Simulation summary

- monoclinic La3YP4 (P2/c): DFT-HSE06 calculated band gap 0.00 eV
- EuEr2S4 (Pnma): DFT-r2SCAN net moment μ_net not counting the erbium 4f electrons 0.00 μB per formula unit
- ScNi2Al (Fm-3m): DFT-r2SCAN unscreened Drude ħω_p 5.41 eV, lowest-energy plasmon 15.53 eV, opaque-surface solar absorptance α_sol 41 %, T_vis of a 10 nm film 37 %, mean interband ε″ (800–2500 nm) 27
- Y2Sc3S4 (P-3m1): DFT-r2SCAN closest Sc–S contact distance 2.60 Å, closest Y–S contact distance 2.72 Å
- tetragonal Na5LaW4O16 (I41/a): DFT-HSE06 calculated band gap 6.37 eV
- cubic Fe2RhGe (F-43m): DFT-r2SCAN Ge 4p orbital occupancy per atom 3.1, occupied Ge 4p band center relative to the Fermi level -4.70 eV
- hexagonal Cs3TeSe (P-6): r2SCAN+rVV10 shortest Se–Se distance 2.41 Å, closest Cs–Se contact distance 3.56 Å, closest Cs–Te contact distance 3.81 Å
- GdAgS2 (P41212): DFT-HSE06 calculated Eg (direct) 2.78 eV